Na2 O4 Si1 Zn1 in Pc; r2SCAN; average nearest-neighbor distance around Zn (CN = 4) 1.960 Å
Hg4 Mg3 S4 Te6 Zn3 in Pm; PBEsol; average nearest-neighbor distance around Zn (CN = 4) 2.588 Å; average nearest-neighbor distance around Mg (CN = 4) 2.709 Å